Computed values

## Ba3SrSi8 in P-3m1
PBEsol results
Debye temperature ΘD from the average sound velocity: 351.6 K
highest Gamma-point phonon wavenumber of the calculated cell: 409.5 1/cm

## CoF6MgSn in P312, no. 149
PBEsol results
Debye temperature ΘD from the average sound velocity: 339.4 K

## AuMgO2 in Cmmm, no. 65
PBEsol results
Debye temperature ΘD from the average sound velocity: 367.6 K

## Na3LiH4Se4 in P2
PET-OMAD-S (machine-learned potential) results
Debye temperature ΘD from the average sound velocity: 128.0 K